First-principles data

Ta7W [R-3m]
functional: EAM (force field)
atomic volume: 17.7 Å^3/atom

Mg8SeTe7 [Pmm2, orthorhombic], +4.5% uniaxial strain along [010], other dimensions held
functional: DFT-LDA
hole effective mass (harmonic mean over directions): 0.378 m₀

Pb2CuAgBa [P4/nmm, tetragonal]
functional: PET-MAD-S 1.6 (machine-learned potential)
second-order elastic constant C44: 23.58 GPa
VRH Poisson's ratio: 0.322
longitudinal sound velocity vl (polycrystalline): 2.905 km s⁻¹
polycrystalline transverse sound velocity: 1.488 km s⁻¹
elastic Debye temperature θD: 166.0 K

HgLi2GeS2Se2 [Fmm2, orthorhombic], +2% biaxial strain in the (001) plane
functional: GW (G0W0@HSE06)
calculated bandgap energy: 2.64 eV

Cd2Ni3Ir3 [Pmmm, orthorhombic]
functional: DFT-LDA
magnetic moment: 0.00 μB per atom

Ga3Ir2Mg2 [C2/m, monoclinic], +2.4% biaxial strain in the (001) plane
functional: r2SCAN meta-GGA
remark: doubtful
E_strain: 7.676 meV per atom

Zr2PtS3Se3 [R3, rhombohedral]
functional: r²SCAN+rVV10
hole effective mass (harmonic mean over directions): 0.464 m₀

CdBa5 [C2/m, monoclinic]
functional: r2SCAN meta-GGA
ρ: 3.943 g/cm^3
⟨dNN⟩: 3.750 Å
length of lattice vector a: 15.34 Å
b-axis lattice constant: 4.381 Å
unit-cell parameter c: 10.97 Å
angle β between the conventional lattice vectors a and c: 114.1 degrees

8H-SiC, -1.6% biaxial strain in the (11-20) plane
functional: WC
CBM effective mass: 0.37 m₀
experiment: unstrained SiC (phase not stated): electron mass 0.6 m_e (mean value)

WMo3S7Se [P3m1]
functional: GFN1-xTB (tight binding)
remark: doubtful: it relaxed to a cell whose proportions differ from the given one's by over 8%
calculated lowest direct bandgap: 0.438 eV

C5H4N2S2 [P2_1/m, monoclinic]
functional: r²SCAN+D3(BJ)-ATM
remark: doubtful
hole effective mass (harmonic mean over directions): 3.550 m₀

SnAu3Pt4 [I4/mmm, tetragonal]
functional: DFT (PBEsol)
incompressibility: 213 GPa